compound & system & method & remark & ²⁹Si HFC A_xx (principal value of smallest magnitude) [MHz] & ²⁹Si principal hyperfine coupling constant (intermediate in magnitude) [MHz] & ²⁹Si HF tensor principal value A_ii (largest in magnitude) [MHz] \\
\hline
4H-SiC & O-Mg pair (O_i–Mg_Si), 4H polytype, charge -1, spin 1/2, on the quasi-cubic site of Si, about Cs symmetry, nucleus: Si with 4 C at 1.85 to 1.89 Å, 4.46 Å from the atom with the most spin, mean of 2 alike & HSE06 hybrid DFT & the isotropic part lacks core polarization & -9.46 & -9.59 & -13.9 \\